First-principles data

substrate-free HfO2 film 6 cation layers thick, cut parallel to the (001) plane of the monoclinic P21/c crystal, unpassivated slab, 2×1 in-plane supercell, 1 Ce in place of Hf per 53 Å², dopants in the second cation plane by r2SCAN+rVV10 (remark: not checked against measurements) → mean change on doping in the bond vectors of cation layer 1 (counted from the face near the dopants) 0.09 Å, mean change on doping in the bond vectors of cation layer 2 (counted from the face near the dopants) 0.12 Å, mean change on doping in the bond vectors of cation layer 3 (counted from the face near the dopants) 0.05 Å, mean change on doping in the bond vectors of cation layer 4 (counted from the face near the dopants) 0.02 Å, mean change on doping in the bond vectors of cation layer 5 (counted from the face near the dopants) 0.01 Å, mean change on doping in the bond vectors of cation layer 6 (counted from the face near the dopants) 0.01 Å
unsupported (100) nanosheet comprising 6 cationic layers of orthorhombic Pca21-ZrO2, polar axis along c, 1×2 cell, no passivation, 2 Zr replaced by Ga with 1 vacant O site(s) per 51 Å² cell, dopants in the middle layers by r2SCAN+rVV10 (remark: not checked against measurements; the doped film is only metastable) → mean change on doping in the bond vectors of cation layer 1 (counted from the surface, mean of both faces) 0.16 Å, mean change on doping in the bond vectors of cation layer 2 (counted from the surface, mean of both faces) 0.32 Å, mean change on doping in the bond vectors of cation layer 3 (counted from the surface, mean of both faces) 0.50 Å
a free-standing (110) film of 6 cation layers cut from rutile (P42/mnm) GeO2, 2×1 cell, bare, doped with 2 La for Ge and 1 O vacancy per 36 Å² cell, dopants in the middle layers by r2SCAN+rVV10 (remark: not checked against measurements) → mean change on doping in the bond vectors of cation layer 1 (counted from the surface, mean of both faces) 0.02 Å, mean change on doping in the bond vectors of cation layer 2 (counted from the surface, mean of both faces) 0.12 Å, mean change on doping in the bond vectors of cation layer 3 (counted from the surface, mean of both faces) 0.65 Å
isolated slab with 6 metal-atom layers built from bulk P42/nmc Hf0.5Zr0.5O2 in the (101) orientation, indexed on a 3.6 × 3.6 × 5.2 Å cell, Hf and Zr in alternate planes, with 2 H2O taken up on each face, doped with 2 La for Hf and 1 O vacancy per 45 Å² cell, dopants in the outermost cation layer at the face with the higher vacuum level before doping by r2SCAN+rVV10 (remark: not checked against measurements; includes a lasting rearrangement of the host; sensitive to the arrangement of H) → mean change on doping in the bond vectors of cation layer 1 (counted from the face with the higher vacuum level before doping) 0.68 Å, mean change on doping in the bond vectors of cation layer 2 (counted from the face with the higher vacuum level before doping) 0.39 Å, mean change on doping in the bond vectors of cation layer 3 (counted from the face with the higher vacuum level before doping) 0.11 Å, mean change on doping in the bond vectors of cation layer 4 (counted from the face with the higher vacuum level before doping) 0.04 Å, mean change on doping in the bond vectors of cation layer 5 (counted from the face with the higher vacuum level before doping) 0.01 Å, mean change on doping in the bond vectors of cation layer 6 (counted from the face with the higher vacuum level before doping) 0.01 Å